DFT results

Compound; System; Theory; Remark; per-atom defect-induced shift of the O K-edge centroid, averaged over the 3 O sites coordinated by 3 Zn [eV]; per-atom defect-induced shift of the O K-edge centroid, averaged over the 7 O sites coordinated by 4 Zn [eV]
a-GaZnO (Ga:Zn = 1:5); O atom (of those within 4 Å) whose 1s level changes most at an O vacancy (charge +2); r²SCAN with half a core hole; "such values missed their lab check; a learned potential made the glass; some sites include a lasting rearrangement of the glass"; 0.00; -0.04